Calculated properties

Task: estimate the rev-vdW-DF2 result for the reaction CH3CNHCH3* → CH3CNHCH2* + H* on Ru(10-15).
Answer: C-H distance in the transition state (breaking bond) 1.48 Å, magnitude of the transition state's imaginary frequency (rigid slab) 940 cm-1, net Bader charge on the adsorbate in the transition state -0.28 e and zero-point correction to the forward barrier -0.16 eV

Task: estimate the r²SCAN+rVV10 result for the reaction Ti-O + H2O → Ti-OH + H-O of one molecule with one Ti-O bond in amorphous SrTiO3 (at one 1.87 Å bond picked as typical, with the attacked Ti bonded to 4 O, and the leaving O to 2 Ti and 2 Sr at angles of 89°, 91° and 136° to the bond) (remark: not checked against measurements; a learned potential made the glass; other bonds change too; the search is unsure in glasses with a metal).
Answer: energy of the molecule beside the bond before it reacts (relative to the free gas and the empty glass) 0.00 eV

Task: estimate the HSE06 on r²SCAN geometries result for an O atom (bonded to 1 In and 2 Ga at 1.81 to 2.09 Å) in amorphous In-Ga-Zn oxide (In:Ga:Zn = 2:2:1) (defect-free, quenched sample 5) (remark: such values missed their lab check; a learned potential made the glass).
Answer: quadrupole coupling C_Q of ¹⁷O 3.92 MHz

Q: What does DFT-PBEsol give for rutile-phase TiO2 ((100) film strained 50% of the way to the lattice of RhO2, space group Pnn2, the ideal rutile cell's axes) (remark: the same calculation in PBEsol on the r2SCAN+rVV10 structure missed its lab check)?
A: The optical permittivity along a is 7.43, the optical permittivity along b is 7.34 and the optical permittivity along c is 8.34.

Task: estimate the scalar-relativistic r²SCAN result for a single gas-phase pair of neutral Co and Lu atoms (lowest state found, referenced to the free atoms) (remark: not checked against measurements; r2SCAN's free Co atom has a configuration that isn't the lowest in CCSD(T)).
Answer: interaction energy (1 Å apart) 119.6 eV, interaction energy (1.1 Å apart) 69.58 eV, interaction energy (1.2 Å apart) 39.80 eV, interaction energy (1.3 Å apart) 21.84 eV, interaction energy (1.4 Å apart) 11.12 eV and interaction energy (1.5 Å apart) 4.850 eV

Q: What does HISS give for an interstitial N2 molecule in 3:1:2 amorphous In-Ga-Zn oxide (ratio In:Ga:Zn) (at a void-edge site hosting molecular N2 at q = 0, neither N coordinated to a metal, EF = EC, N2 gas reference) (remark: a learned potential made the glass; not checked against measurements; without dispersion; one site in one model)?
A: The formation energy (charge 0) is 0.10 eV.

Q: What does DFT-PBEsol give for interstitial La diffusion in silicon-I (path: the lowest for long-range travel, charge +3) (remark: a change of spin could lower the barrier; the same calculation in r2SCAN missed its lab check)?
A: The lowest principal value of the saddle's elastic dipole less the ground state's orientation average (positive if it expands the crystal) is -5.1 eV, the middle principal value of the saddle's elastic dipole less the ground state's orientation average (positive if it expands the crystal) is -4.7 eV and the highest principal value of the saddle's elastic dipole less the ground state's orientation average (positive if it expands the crystal) is 8.5 eV.

Task: estimate the LC-ωPBE-D3(BJ)/SMD//B3LYP-D4 result for aqueous Si-O scission with F⁻ as the etching species (Si(OSiH3)2F-OSiH3 cluster for SiO2) (3 added explicit waters, c(etchant) = 1 mol/L, along the associative path) (remark: this method missed its lab check).
Answer: Gibbs energy barrier at 25 °C (largest rise from the reactants or any minimum reached first) 81.4 kJ/mol and log10 of the Eyring rate per bond in s⁻¹ (25 °C, 1 mol/L of etchant) -1.5

Task: estimate the rev-vdW-DF2 result for RuAl2 [Fddd] (remark: not checked against measurements).
Answer: harmonic free energy of formation at 200 °C -0.654 eV/atom, harmonic free energy of formation at 300 °C -0.648 eV/atom and harmonic free energy of formation at 400 °C -0.642 eV/atom

Q: What does r²SCAN with half a core hole give for an O atom (neighbours In at 2.05 Å (which has 4 O), In at 2.25 Å (6 O), In at 2.27 Å (6 O), Zn at 2.28 Å (4 O); 1.96 Å from the defect) at an O vacancy (charge +2; the missing O was bonded to 1 In and 3 Zn; nearest metals Zn at 1.9 Å, Zn at 2.1 Å, In at 2.2 Å, Zn at 2.5 Å and Zn at 3.6 Å) in amorphous In-Ga-Zn oxide (In:Ga:Zn = 1:1:4) (1 eV broadening, energy scale calibrated to ZnO's measured peak) (remark: not checked against measurements; a learned potential made the glass)?
A: The peak cross-section of the O K-edge absorption (1st of 3 peaks) is 1.09 Mb, the peak cross-section of the O K-edge absorption (2nd of 3 peaks) is 1.11 Mb and the peak cross-section of the O K-edge absorption (3rd of 3 peaks) is 0.80 Mb.

Q: What does HSE06 on r²SCAN+rVV10 geometries give for an unsupported 6-cation-layer (100) slab cleaved from ferroelectric o-ZrO2 (Pca21) (P ∥ c, 1 H2O(ads) per face, 26 Å² cell) (remark: not checked against measurements; sensitive to the arrangement of H; the k-mesh can miss a band edge)?
A: The electron affinity (from the bulk band edge, mean of both faces) is 2.43 eV.

Task: estimate the ωB97M-V//r²SCAN+rVV10 result for SF4 on bare TiO2 anatase (101) (coverage 0.86 per nm², reacted: split into SF3 (on O) and F (on Ti), 1 S-F bond opened) (remark: not checked against measurements).
Answer: reactive adsorption energy from the gas (negative if exothermic) -1.09 eV

Task: estimate the PBEsol (partly with r²SCAN force constants) + T-matrix and Boltzmann transport result for Sb on Mg's site in MgO [Fm-3m] (charge +3, no free-carrier scattering, 1e20 defects/cm³) (remark: the same calculation in r2SCAN missed its lab check on dopants that give free carriers).
Answer: mean phonon-defect scattering rate from the mass change alone (2 THz) 2.7 ns⁻¹, mean phonon-defect scattering rate from the mass change alone (3 THz) 39 ns⁻¹, mean phonon-defect scattering rate from the mass change alone (4 THz) 400 ns⁻¹, mean phonon-defect scattering rate from the mass change alone (6 THz) 62 ns⁻¹, mean phonon-defect scattering rate from the mass change alone (8 THz) 26 ns⁻¹ and mean phonon-defect scattering rate from the mass change alone (12 THz) 20 ns⁻¹

Q: What does HSE06 on r²SCAN geometries give for a Ga atom (neighbours O at 1.88, 1.94, 2.00 and 2.04 Å; H at 1.59 Å; nearest metal Zn at 3.06 Å; 1.59 Å from the defect) at an O vacancy holding one H (charge 0; as H on metal; the missing O was bonded to 2 Ga and 1 Zn; nearest metals Ga at 1.8 Å, Ga at 2.0 Å, Zn at 2.3 Å, In at 3.4 Å and In at 3.9 Å) in low-density amorphous InGaZnO4 (5.24 g/cm³) (remark: not checked against measurements; a learned potential made the glass; it may ionize in a larger cell; this method's Ga and In couplings were 30 to 70% too small in two measured radicals; the isotropic part lacks core polarization; this form is never the stable one in HSE06)?
A: The isotropic ⁶⁹Ga hyperfine coupling is 287 MHz, the principal ⁶⁹Ga hyperfine value (smallest in size) is 274 MHz, the principal ⁶⁹Ga hyperfine value (middle in size) is 275 MHz and the principal ⁶⁹Ga hyperfine value (largest in size) is 313 MHz.

Task: estimate the harmonic transition-state theory on rev-vdW-DF2 result for CH2N(ads) → HCN(ads) + H(ads) on NiAl(110) with mixed Al/Ni termination (remark: this method missed its lab check on barriers).
Answer: log10 of the forward rate constant in s⁻¹ (200 °C) 1.2, log10 of the forward rate constant in s⁻¹ (300 °C) 3.3, log10 of the forward rate constant in s⁻¹ (400 °C) 4.8 and log10 of the backward rate constant in s⁻¹ (300 °C, per site at unit coverages) 5.8

Q: What does scalar-relativistic r²SCAN give for a single gas-phase pair of neutral Na and Tc atoms (lowest state found, referenced to the free atoms) (remark: not checked against measurements; r2SCAN's free Tc atom has a configuration that isn't the lowest in CCSD(T))?
A: The interaction energy (0.8 Å apart) is 191.9 eV, the interaction energy (0.9 Å apart) is 125.6 eV, the interaction energy (1 Å apart) is 83.27 eV, the interaction energy (1.1 Å apart) is 55.35 eV, the interaction energy (1.2 Å apart) is 36.95 eV and the interaction energy (1.3 Å apart) is 24.44 eV.

Q: What does RPBE//rev-vdW-DF2 give for the reaction SiClN(C(CH3)(NCH3))(CH3)* → Me-amd* + SiCl* on Si-terminated IrSi(011) (axes b < a < c) (Me-amd: N,N'-dimethylacetamidinate) (remark: not checked against measurements)?
A: The reaction energy (each species adsorbed separately) is 0.18 eV.

Task: estimate the r²SCAN-D4//PBE0-D3(BJ) result for the gas-phase reaction ZrCl3(NiPr2) → ZrCl3 + NiPr2 (remark: not checked against measurements).
Answer: bond dissociation enthalpy at 298 K 364.1 kJ/mol

Task: estimate the RPBE ΔSCF on r²SCAN+rVV10 geometries result for a C atom (bonded to 2 H and C, and to 3 Mo of the surface) of intact adsorbed (2,4-dimethylpentadienyl)(ethylcyclopentadienyl)ruthenium on adsorbate-free Mo(110) (areal coverage of 0.89 per square nanometer) (remark: its lab check passed, but had no case like this; partly dissociated, with a bond stretched by over 18%).
Answer: core-level C 1s binding energy (from the Fermi level, calibrated to one measured line) 284.42 eV

Task: estimate the rev-vdW-DF2 result for CH3CH(CH3)OH adsorbed on Rh(111) already carrying 9.9 CO adsorbates per square nanometre (slab area 1.01 × 10⁻¹⁴ cm² per cell).
Answer: shortest bond from adsorbate O to surface Rh 2.26 Å, longest C-C bond length within the adsorbate 1.52 Å and C-O bond length within the adsorbate 1.49 Å

Q: What does rev-vdW-DF2 give for CH2C adsorbed on Si-terminated MnP-type RhSi(011) (axes b < a < c)?
A: The shortest bond from adsorbate C to surface Si is 1.80 Å, the shortest bond from adsorbate C to surface Rh is 2.08 Å, the C-C bond length within the adsorbate is 1.49 Å and the C-H bond length within the adsorbate is 1.10 Å.

Q: What does DFT-PBEsol give for P on the Al site at the coincidence interface between RuAl(110) and Ti-terminated TiN(111) (one solute per 1.64 nm² of interface, lattice-matched at 13:21 surface cells with a 11.3° twist, mismatch strain of 1.7% and -1.2% taken up by TiN) (remark: not checked against measurements; an idealized interface, with no sites tried inside the TiN)?
A: The segregation energy from a substitutional site in bulk RuAl (negative if bound) (most stable site) is -0.66 eV.

Q: What does r²SCAN + T-matrix and Boltzmann transport give for K on Si's site in 3C-SiC [F-43m] (charge +1, 2 unpaired electrons, no free-carrier scattering, 1e20 defects/cm³) (remark: this method missed its lab check on dopants that give free carriers; the defect's scattering is probably a little low; leaves out scattering by the defect's spin or reorientation; may not be converged in the phonon mesh)?
A: The lattice thermal conductivity at 300 K (free paths limited by boundaries to 20 nm) is 28.9 W/(m K), the lattice thermal conductivity at 300 K (free paths limited by boundaries to 100 nm) is 61.2 W/(m K) and the lattice thermal conductivity at 300 K (free paths limited by boundaries to 1000 nm) is 98.3 W/(m K).

Task: estimate the ωB97X-D3(BJ) result for the ligand redistribution SnCl4(g) + Zn(C2H5)2(g) → Sn(C2H5)Cl3(g) + Zn(C2H5)Cl(g).
Answer: reaction entropy at 298 K and 1 bar 12.0 J/(mol K) and zero-point contribution to the reaction enthalpy 3.5 kJ/mol

Task: estimate the ωB97M-V//r²SCAN+rVV10 result for AlMe3 adsorbed on α-quartz SiO2(0001) with 9.7 F per nm² (coverage 0.70 × 10¹⁴ cm⁻², molecular state) (remark: not checked against measurements; counts from the monomer, though the vapour can be largely dimers; at best metastable, as a reacted form is lower in r2SCAN+rVV10).
Answer: adsorption energy (negative if bound) -0.45 eV

Task: estimate the DFT-PBEsol result for the band of the symmetric N-C stretch of CH3 bonded to N (mixed with the rock of CH3 bonded to N; one mode per cell) at the reacting site after the step SiMe3(NMe2) → SiMe3* + NMe2* on bare AlN(10-10) (computational cell 0.9 nm² in area) (remark: the product may have lower forms).
Answer: harmonic wavenumber 969 cm-1

Q: What does DFT (r2SCAN) give for slip by 1/3[1-100] on (0001) in ZnO [P63mc] (in the glide set, under 3% compressive strain along the plane's normal, counting the work against that constant stress)?
A: The slip vector length is 1.868 Å.

Q: What does DFT (r2SCAN) give for N bound to the Ti vacancy in titanium trialuminide [I4/mmm, No. 139] (N coordinated by 4 Al and 1 Ti) (remark: rough, from a coarse k-mesh)?
A: The relaxation volume is -1.4 Å³.

Task: estimate the ωB97M-V/SMD//B3LYP-D4 with no outer waters result for [VO2Cl2]⁻(aq) (singlet with a tetrahedral ligand arrangement).
Answer: intrinsic atomic orbital charge on V 1.22 e, mean intrinsic atomic orbital charge per Cl ligand -0.49 e and mean intrinsic atomic orbital charge per oxo ligand -0.62 e

Q: What does RPBE give for hydrogen diffusion in bulk face-centered cubic silver (remark: the same calculation in r2SCAN missed its lab check)?
A: The energy of the substitutional H above the most stable state of H there is 0.51 eV and the energy of the interstitial H above the most stable state of H there is 0.00 eV.

Task: estimate the B3LYP-D4/C-PCM with no outer waters result for [Co(C6H5O2)(H2O)4]⁺ dissolved in water (octahedral, quartet, ligand bound by 1 phenolic O and 1 phenolic OH, protonated at coordinated phenolic O; ligand, in any protonation state: catecholate).
Answer: O-H bond length of the most positive H 0.971 Å, zero-point energy 514.0 kJ/mol and coordination number of Co 6

Task: estimate the ωB97M-V//ωB97X-D3(BJ) result for gaseous AlMeI (name: iodo(methyl)aluminium).
Answer: Al 3s share of the extra electron's orbital in the relaxed anion 39 %, Al 3p share of the extra electron's orbital in the relaxed anion 27 %, C 2p share of the extra electron's orbital in the relaxed anion 11 %, I 5p share of the extra electron's orbital in the relaxed anion 11 %, share of the extra electron's orbital in the relaxed anion that lies outside the free atoms' occupied shells 6 % and root-mean-square radius of the extra electron's orbital in the relaxed anion 2.2 Å